GaFeMn3S6 in P63, No. 173 was studied in DFT (r2SCAN), where its largest atomic moment equals 4.07 μB, its magnetisation equals 0.00 T and its lead of parallel spins over the best other order equals -230 meV per magnetic atom.

Within r2SCAN+U, SnMoF6 in R-3 (remark: the magnetic order is undecided) is found to have a largest atomic moment of 1.13 μB, a magnetisation of 0.18 T and a lead of parallel spins over the best other order of 0.0 meV per magnetic atom.